At the rev-vdW-DF2 level, a neutral O interstitial in CrOCl in Pmmn (24-atom cell, from the pure elements) shows a formation enthalpy of 0.36 eV.
According to MACE-MPA-0 (machine-learned potential), neutral Cu in an interstitial position in WNbS3Te in P3m1 (24-atom cell, chemical potentials of the pure elements) (remark: doubtful: it includes the strain energy of another functional's geometry) has a formation enthalpy of 0.71 eV.